Computed values

crystal & space group & system & method & result & lab value \\
\hline
BaMgTeSe & #6 & - & SevenNet-l3i5 (machine-learned potential) & atomic volume 32.4 Å³/atom & - \\
ordered FeAl$_{1.5}$Ga$_{0.5}$ & #5 & (001)-plane biaxial strain: +1% & MN15 & calculated min. direct gap 2.651 eV & - \\
AlHf$_{4}$N$_{4}$ & #87 & at 8 GPa & MACE-MPA-0 (machine-learned potential) & minimum optical phonon frequency ω$_{min}$ at the Γ point (imaginary modes negative) 91.17 cm^-1 & - \\
ZrTa$_{2}$C & #65 & (001) biaxial strain, ε$_{∥}$ = +2%, ε$_{⊥}$ = 0 & vdW-DF-cx & density of states N(E) averaged over approximately E$_{F}$ ± 0.2 eV 0.548 states/eV per atom; average electron speed at the Fermi level 3.451 10⁵ m/s; strain energy per atom 18.87 meV per atom; average of the two in-plane principal stresses (tension taken as positive) 8.951 GPa & - \\
In$_{2}$C$_{3}$N$_{6}$ & #155 & - & PBEsol & atomic volume 14.4 Å³/atom & - \\
Zn$_{5}$S$_{3}$SeTe & #44 & - & PBEsol & minimum optical phonon frequency ω$_{min}$ at the Γ point (imaginary modes negative) 47.47 cm^-1 & - \\
cristobalite-like boron orthophosphate & - & at 4 GPa & HSE06+BSE & ground-state direct-exciton binding energy 1.413 eV; lowest optically allowed excitonic transition energy 9.239 eV; real part of the complex refractive index at 589 nm with excitonic effects 1.669 & BPO4 (high-cristobalite type, I-4) at ambient pressure: refractive index 1.597 (at 589 nm, mean index) \\
La$_{3}$SbBiAs & #15 & at 0.5 GPa & HISS+SOC & atomic volume 33.3 Å³/atom & - \\